First-principles data

According to r2SCAN with HSE06 band edges, an interstitial hydrogen atom in stannite CuZn₂GaS₄ has a (+/-) level relative to the valence band maximum of 1.62 eV and a (+/-) level's depth below the conduction band minimum of 1.00 eV.
At the r2SCAN level, an YHg₂(101̄1) slab in P6/mmm, No. 191 (Hg-terminated, with Y beneath) shows an out-of-plane displacement of outer mercury atoms (positive away from the slab centre) of -0.09 Å.